r2SCAN predicts that carbon at the nitrogen position (site 1 of 6) in InAl5N6 in Cm (1/18 substitution) has a net μ_spin per cell of 0.999 μB and a maximum site-projected spin moment of 0.324 μB.
PBE0 gives aluminum at the silicon position (site 3 of 4) in GeSi2C3 in P3m1 (25% Al substitution) (remark: doubtful) a net μ_spin per cell of 0.195 μB and a maximum site-projected spin moment of 0.105 μB.
PBE+D3 gives a neutral vacant silicon site (site 2 of 2) in SnSi3O8 in Cmmm (24 atoms per supercell) (remark: doubtful: the moment doesn't fit the electron count, so bands are partly filled on this k-mesh) a net μ_spin per cell of 2.271 μB and a maximum site-projected spin moment of 0.552 μB.
PBEsol+D3 predicts that phosphorus at the carbon position in 3C-silicon carbide in F-43m (1/16 substitution) (remark: doubtful) has a net μ_spin per cell of 0.098 μB and a maximum site-projected spin moment of 0.002 μB.
PBE0 gives neutral antisite yttrium on the magnesium sublattice in MgY2Te4 in P-6m2 (28 atoms per supercell) (remark: doubtful) a net μ_spin per cell of 1 μB.
PBE gives bismuth at the magnesium position in MgCdTe2 in P-4m2 (1/8 substitution) (remark: doubtful) a net μ_spin per cell of 0.923 μB.
revPBE gives a neutral H interstitial in GeSi11 in C2 (36-atom cell) (remark: doubtful) a net μ_spin per cell of 0.004 μB and a maximum site-projected spin moment of 0.000 μB.
PBEsol gives a neutral Cs vacancy in Cs4LiFeBr8 in P4/mmm (28-atom cell) (remark: doubtful: the moment doesn't fit the electron count, so bands are partly filled on this k-mesh) a net μ_spin per cell of 6.502 μB and a maximum site-projected spin moment of 2.617 μB.
PBE predicts that nitrogen at the oxygen position (site 2 of 6) in Hf3ZrO8 in Pmm2 (1/16 substitution) has a net μ_spin per cell of 1 μB and a maximum site-projected spin moment of 0.673 μB.
PBE predicts that a neutral As vacancy in Mg2AsI in R3m (28-atom cell) (remark: doubtful: the moment doesn't fit the electron count, so bands are partly filled on this k-mesh) has a net μ_spin per cell of 0.750 μB and a maximum site-projected spin moment of 0.019 μB.
r2SCAN+rVV10 gives zirconium at the scandium position in YScTa2O8 in P2 (1/4 substitution) a net μ_spin per cell of 1 μB and a maximum site-projected spin moment of 0.061 μB.
LDA gives Mn substituting for Co (site 4 of 8) in TaNb2Co8Ni in Pmm2 (12.5% Mn) (remark: doubtful) a net μ_spin per cell of 1.566 μB.